Simulation summary

At the GGA-PBEsol level, interstitial Be in zinc-blende ZnS (F-43m) (in the lowest form on its migration path) (remark: not checked against measurements) shows a principal value of the isotropic elastic dipole tensor, P, for q = +2 and EF = E_VBM (positive = expansive) of 8.4 eV.
According to HSE06 on r2SCAN geometries, a Ga atom (with a share of the trapped electrons; neighbours O at 1.87, 1.92 and 1.93 Å; nearest metal Ga at 2.50 Å; 1.6 Å from the defect) at an O vacancy with one H 2.2 Å away (charge -1; as H on metal; the missing O was bonded to 3 Ga; the metals nearest to the vacant site are Ga at 1.6 Å, Ga at 1.6 Å, Ga at 2.5 Å, Ga at 3.2 Å and Ga at 3.3 Å) in amorphous multicomponent oxide with In, Ga and Zn cations in a mole ratio of 1:3:2 (remark: such values missed their lab check; a learned potential made the glass; metals trap two of the electrons, and in HSE06 such forms are almost never as stable as charge +1) has a C_Q(⁷¹Ga) of -22.5 MHz and an electric-field-gradient (EFG) asymmetry η of 0.61.
According to r2SCAN+rVV10, the band of the rock of CH3 bonded to O (4 modes per cell) at the reacting site after the step O-Hf(OMe)3* → O-HfH(OMe)2* + H2C=O (earlier: Hf(OMe)4 monomer binds at O-H and loses OMe as MeOH) on α-cristobalite SiO2(101) slab bearing 4.9 single silanols (≡Si-OH) per square nanometer of surface (A_cell = 1.6 nm²) (remark: not checked against measurements; the product may have lower forms) has an out-of-plane IR intensity per cell of 1.1 km/mol.
At the ωB97X-D3(BJ) level, the transition state of the gas-phase protolysis Mo(CH2CHCH2)Cp(CO)2 + H2O2 → Mo(OOH)Cp(CO)2 + CH3CHCH2 (singlet-state reaction) shows a magnitude of the imaginary wavenumber of 1192 cm^-1 and a sum of Hirshfeld atomic charges Σq over the fragment from reactant 1 of 0.06 e.
According to HSE06, Al on In's site next to N on O's site in bixbyite In2O3 (Ia-3) (charge 0, spin 1/2, on the In site with 6 O at a mean 2.18 Å, about C1 symmetry, nucleus: In with 5 O at 2.14 to 2.29 Å and 1 N at 2.22 Å, 2.22 Å from the atom with the most spin) (remark: the isotropic part lacks core polarization) has a ¹¹⁵In hyperfine A-tensor eigenvalue with the smallest absolute value of -174 MHz, an intermediate-magnitude principal value of the ¹¹⁵In hyperfine tensor of -178 MHz and a ¹¹⁵In HFC tensor principal value of greatest magnitude of -187 MHz.
At the r2SCAN-D4/SMD//B3LYP-D4 level, the aqueous cleavage of the Si-Si bond of SiF3-SiH2PH2 (a cluster model of phosphorus-doped silicon) by OH⁻ (microsolvated by 3 extra waters, 1 mol/L etchant, associative route) (remark: this method missed its lab check) shows a largest free energy barrier at 25 °C measured from the reactants or any preceding minimum of 64.9 kJ/mol and a log10 of the reaction rate per bond in 1/s from the Eyring equation at 25 °C with 1 M etchant of 1.4.
At the r²SCAN level, an O atom (bonded to 1 In and 2 Ga; 3.04 Å from the defect) at interstitial H (charge -1; as a hydroxyl; nearest metals Ga at 2.4 Å, Ga at 2.7 Å, In at 2.7 Å, Ga at 2.8 Å and In at 3.2 Å) in amorphous InGaO_x (In/Ga = 1/5) (remark: such values missed their lab check; a learned potential made the glass; it may ionize in a larger cell; metals trap two of the electrons, and in HSE06 such forms are almost never as stable as charge +1; the sign means little, as η is near 1) shows a nuclear quadrupole coupling constant C_Q of ¹⁷O of -4.39 MHz and an electric-field-gradient (EFG) asymmetry η of 0.99.
At the RPBE level, diffusion of the pair of substitutional Sn and a vacancy on Al sites in bulk CsCl-type IrAl (remark: not checked against measurements) shows an E_mig of 2.22 eV.
According to r²SCAN, Mo substituting for Si at the coincidence interface of tetragonal WSi2(110) with Ti-terminated TiN(111) (one solute atom per 0.71 nm², matched at 4:9 surface cells, rotated by 0.2°, TiN strained by 1.2% and 0.4%) (remark: this method missed its lab check; an idealized interface, with no sites tried inside the TiN; the conductor would break within itself first) has a Rice-Wang change in cleavage work per impurity atom (negative when embrittling), impurity left on the TiN side of the cleaved interface of 2.01 eV and a ΔW_sep (solute on the TiN fracture surface) of 0.45 J m-2.
At the CCSD(T)//ωB97X-D3(BJ) level, the gas-phase ion-pair formation e⁻ + AsPhCl2 → AsCl2⁻ + Ph⁺ + e⁻ (remark: not checked against measurements; a ground state's spin is unsure) shows a thermochemical threshold at 0 K of 9.59 eV.
According to GGA-PBEsol, Pd on Mo's site at the 1/2⟨111⟩ 71° mixed dislocation in cubic Mo (Im-3m, cubic) (b = 1/2⟨111⟩, line direction ⟨111⟩, slip plane (110), defect spacing of 8.1 Å along the line) (remark: the same calculation in r2SCAN missed its lab check in other metals) has a defect–dislocation interaction energy, with attraction counted as positive of 0.82 eV.
According to HSE06, interstitial H near the interface of HfO2/SiO2 on Si(001) (model 2) (0.6 Å into the Si from interface 4, the lower (001) face of Si against SiO2, bonded to 1 O at charge +1, bonded to 1 Hf + 1 Si at charge -1) (remark: one site in one model; a metastable level; its depth differs with its charge; this method missed its lab check) has a thermodynamic charge-state transition energy (0/-1) from the top of the silicon valence band of 0.22 eV, a thermodynamic transition level (0/-1), energy below the conduction band minimum of Si of 0.91 eV, a (0/-1) charge transition level above the VBM of amorphous HfO2 of 2.96 eV, a CTL (0/-1) depth below the a-HfO2 CBM of 2.60 eV, a (0/-1) charge transition level above the VBM of amorphous SiO2 of 3.93 eV and a CTL (0/-1) depth below the a-SiO2 CBM of 3.54 eV.
According to r2SCAN on r2SCAN+rVV10 geometries, the adsorbed product of the step O-H* + O-Hf(C5H5)(NMe2)2* → (O)2Hf(C5H5)(NMe2)* + HNMe2 (earlier: HfCp(NMe2)3 binds at O-H and loses NMe2 as HNMe2) on hydroxylated (001) face of monoclinic-phase HfO2 bearing 7.6 bridging OH groups per square nanometer (at a coverage of 0.95/nm²) (remark: the product may have lower forms) has a change in the vacuum energy level from the adsorbate-free to the adsorbate-covered surface of -0.56 eV.
According to ωB97M-V/C-PCM//B3LYP-D4, the aqueous cleavage of the Ga-O bond of Ga(OH)2(H2O)-OSn(OH)3 (a cluster model of an oxide of In, Ga, Zn or Sn, such as IGZO or ITO) by HF with H3O⁺ (1 M pre-complexed etchant, +3 explicit H2O, new metal-ligand bond forms first) (remark: this method missed its lab check; the metal has fewer neighbors than in many solids, so may react far more easily than its film; the metal may hold too few waters; ωB97M-V's barriers on metals are below measured ones; forms with a further bridge, which can be much lower, were left out) has a largest free energy barrier at 25 °C measured from the reactants or any preceding minimum of 57.7 kJ/mol and a log10(k_Eyring/s⁻¹) per bond at 25 °C with 1 mol/L pre-associated etchant of 2.7.
According to harmonic transition-state theory on RPBE//rev-vdW-DF2, *SiI3OH → *SiI3 + *OH on the Si-terminated (110) facet of Mo5Si3 (remark: an adsorbed state has a lower form, perhaps behind a barrier; the path may rise further; only an estimate, as no saddle converged; the reactant is unbound in this method, so this means little) has a log10 of the rate constant of the forward reaction in s⁻¹ at 200 °C of 9.7, a log10 of the rate constant of the forward reaction in s⁻¹ at 300 °C of 10.3 and a log10 of the rate constant of the forward reaction in s⁻¹ at 400 °C of 10.6.
At the rev-vdW-DF2//r2SCAN+rVV10 level, the reaction CaCl2(NH3)* + NH3(g) → CaCl2(NH3)2* at a top Ca atom (originally bonded to 5 O) on bare CaO(100) (1.37 nm² cell) (remark: not checked against measurements; a state may be metastable) shows a reaction energy of the ligand's uptake of -0.45 eV.